A neutral H_i center in tetragonal Ir2RhGa4 in I4/mmm, #139 (28-atom cell, from the pure elements) was studied in HSE06 (remark: doubtful: it includes the strain energy of another functional's geometry), where its formation energy equals 0.53 eV.
Within WC, orthorhombic Pd5Au in Cmmm, #65 is found to have an electronic DOS in a window of about ±0.2 eV centered on the Fermi energy of 1.815 states/eV per atom.
Ta substituting for Al in MgAl2O4 in Cmcm (1 in 12) was studied in r2SCAN (remark: doubtful), where its maximum local spin moment equals 0.867 Bohr magnetons.
A neutral V_Ni center (13-fold site) in orthorhombic Ni5Si2 in Cccm, #66 (28-atom cell, Si-rich) was studied in LDA (remark: doubtful: it includes the strain energy of another functional's geometry), where its formation energy equals 0.81 eV.